First-principles data

Formula, System, Theory, Remark, Result
gaseous Rh(NH2)2⁺, "singlet, cation of: diamidorhodium", ωB97X-D3(BJ), a ground state's spin is unsure, net atomic charge of rhodium in the Hirshfeld scheme 0.74 e; Hirshfeld charge per amido ligand 0.13 e
gaseous RhCp(C2Me2)⁺, "doublet, cation of: (2-butyne)(cyclopentadienyl)rhodium", ωB97X-D3(BJ), -, net atomic charge of rhodium in the Hirshfeld scheme 0.43 e; charge on the Cp moiety from Hirshfeld population analysis 0.33 e; Hirshfeld charge on the 2-butyne ligand 0.24 e; Hirshfeld spin population on the Rh atom 0.64; Hirshfeld spin population ρs(Cp) 0.23; Hirshfeld spin population on the 2-butyne ligand 0.13
gaseous Rh(OMe)2⁻, "triplet, rearranged, anion of: dimethoxorhodium", ωB97X-D3(BJ), -, net atomic charge of rhodium in the Hirshfeld scheme 0.03 e; Hirshfeld spin population on the Rh atom 1.72
gaseous RhCl2Br, name: bromodichlororhodium, ωB97X-D3(BJ), a ground state's spin is unsure, net atomic charge of rhodium in the Hirshfeld scheme 0.44 e; q_Hirshfeld per Cl atom -0.16 e; net atomic charge of bromine in the Hirshfeld scheme -0.12 e
gaseous Rh(CO)2(NO), name: dicarbonyl(nitrosyl)rhodium, ωB97X-D3(BJ), -, net atomic charge of rhodium in the Hirshfeld scheme 0.14 e; lowest net charge of one carbonyl ligand from Hirshfeld population analysis -0.04 e; highest net charge on an individual carbonyl ligand from Hirshfeld population analysis -0.03 e; Hirshfeld charge on the nitrosyl ligand -0.07 e
gaseous Rh(allyl)(CO)3⁺, "doublet, cation of: (allyl)tricarbonylrhodium", ωB97X-D3(BJ), -, net atomic charge of rhodium in the Hirshfeld scheme 0.39 e; q_Hirshfeld(allyl) 0.22 e; lowest net charge of one carbonyl ligand from Hirshfeld population analysis 0.13 e; highest net charge on an individual carbonyl ligand from Hirshfeld population analysis 0.14 e; Hirshfeld spin population on the Rh atom 0.79; Hirshfeld spin population on the allyl ligand 0.03
gaseous RhCp2, name: bis(cyclopentadienyl)rhodium, ωB97X-D3(BJ), -, net atomic charge of rhodium in the Hirshfeld scheme 0.31 e; q_Hirshfeld per Cp ligand -0.15 e; Hirshfeld spin population on the Rh atom 0.63; Hirshfeld spin population on each cyclopentadienyl ligand 0.19
gaseous RhCl⁻, "doublet, anion of: rhodium monochloride", ωB97X-D3(BJ), -, net atomic charge of rhodium in the Hirshfeld scheme -0.46 e; net atomic charge of chlorine in the Hirshfeld scheme -0.54 e; Hirshfeld spin population on the Rh atom 0.97; Hirshfeld spin population on the Cl atom 0.03
gaseous RhFCl, name: chlorofluororhodium, ωB97X-D3(BJ), -, net atomic charge of rhodium in the Hirshfeld scheme 0.55 e; net atomic charge of fluorine in the Hirshfeld scheme -0.31 e; net atomic charge of chlorine in the Hirshfeld scheme -0.24 e; Hirshfeld spin population on the Rh atom 2.43; Hirshfeld spin population on the F atom 0.26; Hirshfeld spin population on the Cl atom 0.31
gaseous RhCp(PH3)⁺, "doublet, cation of: (cyclopentadienyl)(phosphine)rhodium", ωB97X-D3(BJ), -, net atomic charge of rhodium in the Hirshfeld scheme 0.40 e; charge on the Cp moiety from Hirshfeld population analysis 0.29 e; Hirshfeld charge of the phosphine ligand 0.31 e; Hirshfeld spin population on the Rh atom 0.69; Hirshfeld spin population ρs(Cp) 0.26; Hirshfeld spin population summed over the atoms of the phosphine ligand 0.04
gaseous RhHCl⁻, "triplet, anion of: chlorohydridorhodium", ωB97X-D3(BJ), -, net atomic charge of rhodium in the Hirshfeld scheme -0.12 e; net atomic charge of hydrogen in the Hirshfeld scheme -0.28 e; net atomic charge of chlorine in the Hirshfeld scheme -0.60 e; Hirshfeld spin population on the Rh atom 1.98; Hirshfeld spin population on the H atom 0.01; Hirshfeld spin population on the Cl atom 0.01
gaseous Rh(CO)⁺, "triplet, cation of: carbonylrhodium", ωB97X-D3(BJ), -, net atomic charge of rhodium in the Hirshfeld scheme 0.81 e; Hirshfeld charge on the CO ligand 0.19 e; Hirshfeld spin population on the Rh atom 1.94; Hirshfeld spin population of the CO ligand 0.06
gaseous RhCp(CO)(PF3), name: carbonyl(cyclopentadienyl)(trifluorophosphine)rhodium, ωB97X-D3(BJ), -, net atomic charge of rhodium in the Hirshfeld scheme 0.16 e; charge on the Cp moiety from Hirshfeld population analysis -0.06 e; Hirshfeld charge on the CO ligand -0.07 e; Hirshfeld partial charge on PF₃ -0.03 e
gaseous Rh(C5Me5)(cod), "name: (1,5-cyclooctadiene)(pentamethylcyclopentadienyl)rhodium", ωB97X-D3(BJ), -, "net atomic charge of rhodium in the Hirshfeld scheme 0.35 e; Hirshfeld charge on the pentamethylcyclopentadienyl ligand -0.08 e; Hirshfeld charge on the 1,5-cyclooctadiene ligand -0.27 e"
gaseous RhCp(C2H4)⁻, "doublet, anion of: (cyclopentadienyl)(ethylene)rhodium", ωB97X-D3(BJ), -, net atomic charge of rhodium in the Hirshfeld scheme 0.15 e; charge on the Cp moiety from Hirshfeld population analysis -0.63 e; ethylene ligand charge (Hirshfeld) -0.52 e; Hirshfeld spin population on the Rh atom 0.82; Hirshfeld spin population ρs(Cp) 0.15; Hirshfeld spin population on the ethylene ligand 0.03